When trigonal SrTaSbO₆ (space group #149) is calculated with HSE06, the formation energy is -2.48 eV per atom.
When rhombohedral Al₂S₃ (space group #167) is calculated with derived from a search for surface states (r2SCAN), the share of the crystal's semilocal gap that the face keeps is 79 %.
When a tetragonal LaRh₂P₂(103) slab (space group #129) is calculated with r²SCAN, the work function is 3.65 eV.
We ran LDA on a cubic Pd₇In(100) slab (space group #225) and found that its surface energy is 1.98 J/m².
We ran G0W0 from r2SCAN, with the vacuum from r2SCAN on a cubic Bi₁₂GeO₂₀(110) slab (space group #197) (remark: about 0.4 eV less on a face of like energy) and found that its electron affinity by G0W0 is 2.72 eV and its ionisation energy by G0W0 at the most stable face is 6.54 eV.
When LaLu2O3N (space group Pnma) is calculated with r²SCAN, the net magnetic moment is 0.00 μB per atom.
We ran r²SCAN on the (110) surface of purple plague (AuAl₂) (space group #225) and found that its surface energy is 1.34 J/m².
When NbIrSi (space group F-43m) is calculated with r²SCAN, the bulk modulus is 217 GPa.
We ran r²SCAN on trigonal Mg₇Cd₅O₁₂ (space group #164) and found that its shear modulus is 84 GPa and its Young's modulus is 213 GPa.
We ran r²SCAN on tetragonal AgCu₂TaS₄ (space group #111) and found that its electronic permittivity by r2SCAN is 5.31.
When Nb2Mo3Ni7P11S2 (space group P3m1) is calculated with r²SCAN, the formation energy is -0.68 eV per atom.
When orthorhombic UOF₄ (space group #36) is calculated with HSE06+D3, the formation energy is -3.27 eV per atom. Experiment gives UOF4 (phase not stated) a formation enthalpy of -1924.6 kJ/mol, or -3.3245 eV/atom (298.15 K).